Calculations on ordered Ge0.5Si3.5C (R3m) with r2SCAN+SOC yield a density of states within about 0.2 eV of the Fermi energy of 0.070 states/eV per atom.

Calculations on PtZr2S3Se3 (P3m1) with r2SCAN+D3(BJ) yield a formation energy of -1.30 eV per atom.

Calculations on Mn2AuGe (P4/mmm) with r2SCAN meta-GGA (remark: doubtful; without LO-TO splitting) yield a highest Γ-point phonon frequency of 212 cm^-1.

Calculations on zircon lutetium orthovanadate (at 6 GPa) with DFT-LDA yield a static dielectric constant of 10.7.

Calculations on Ta3VMo2 (P4/mmm) with HISS+SOC yield a cell volume per atom of 16.3 Å^3/atom.

Calculations on Mg2CoSn (P6_3/mmc) with v2-sregTM yield a density of states within about 0.2 eV of the Fermi energy of 0.570 states/eV per atom.

Calculations on Na2InI3 (Immm) with r2SCAN meta-GGA (remark: without LO-TO splitting) yield a highest Γ-point phonon frequency of 136 cm^-1.

Calculations on MgK2ZnH5F (I4mm) with r2SCAN+D4 yield a static dielectric constant of 10.6.

Calculations on NbV5 (C2/m) with HSE06 hybrid DFT yield a calculated bandgap energy of 0.00 eV.

With r2SCAN meta-GGA, we obtain for TaCuPtPd (I-4m2) a density of states within about 0.2 eV of the Fermi energy of 0.862 states/eV per atom, a ⟨vF⟩ of 2.451 10⁵ m/s, a directionally averaged bare plasma frequency of 4.079 eV, a Drude plasma frequency for light polarized in the basal plane of 4.664 eV, an ωp ∥ c of 2.531 eV and an orientation-averaged ρλ product of 10.61 10⁻¹⁶ Ω m².

Calculations on Ag3NO3Se (R3c) with r2SCAN meta-GGA yield a formation energy of -0.10 eV per atom.

With SevenNet-0 (machine-learned potential), we obtain for ZrAuGa (C2/m) a bulk modulus of 128 GPa.

Calculations on Sr2Ca4TeSe5 (C2) with r2SCAN meta-GGA yield a cell volume per atom of 28.8 Å^3/atom.

Calculations on Ga4BP5 (R3m) with PET-OMAD-S (machine-learned potential) yield a bulk modulus of 89 GPa.

With r2SCAN meta-GGA, we obtain for KSbS2 (C2/c) (+1.5% uniaxial deformation along [010]) (remark: without LO-TO splitting) a highest Γ-point phonon frequency of 336 cm^-1.

With LAK, we obtain for BiFeO3 (Pm) (remark: not the ground state; doubtful: it includes the strain energy of another functional's geometry) a formation energy of -1.58 eV per atom.

With TASK, we obtain for Ba2MgO2I2 (I4/mmm) an electron band mass of 0.54 m₀.

With DFT (PBEsol), we obtain for YTi2Ga4 (I4/mmm) a formation energy of -0.60 eV per atom.

With PET-OMat-S (machine-learned potential), we obtain for chromium(III) selenide (R-3c) a formation energy of -0.51 eV per atom. Measurements on Cr2Se3 (phase not stated) find a formation enthalpy of -268 kJ/mol (derived from transport rate data, chemical transport rates).

With rVV10, we obtain for 3R-molybdenum disulfide (uniaxial strain ∥ [1-100]: +2%, transverse dimensions constant) a wavenumber of the lowest-lying optical phonon at the Brillouin zone centre (negative if imaginary) of 264.4 cm^-1.

With DFT-LDA, we obtain for CdSnPAs (I212121) a cell volume per atom of 25.7 Å^3/atom.

Calculations on Ca3Zn3BiP2H3 (R3) with r2SCAN meta-GGA yield a wavenumber of the lowest-lying optical phonon at the Brillouin zone centre (negative if imaginary) of 73.66 cm^-1, an average ε∞ of 9.624, a n_avg (long-wavelength limit, mean over directions) of 3.102 and a birefringence (ne − no) of -0.299.

Calculations on In2TeS4 (C2/m) (biaxially strained by -2.25% in the (001) plane) with HSE06+D3 yield a cell parameter a of 12.29 Å, a b-axis length of 3.798 Å, a c of 9.621 Å, a mass density of 4.319 g/cm3, an average nearest-neighbor distance ⟨dNN⟩ of 2.464 Å and a minimum distance from S to its nearest neighbors of 2.393 Å.

Calculations on Al4P3As (R3m) with r2SCAN meta-GGA yield a cell parameter a of 3.905 Å, a c of 38.27 Å, a mass density of 2.719 g/cm3, an average nearest-neighbor distance ⟨dNN⟩ of 2.378 Å, a minimum distance from As to its nearest neighbors of 2.418 Å and a distance from arsenic to the furthest atom in its first coordination sphere of 2.452 Å.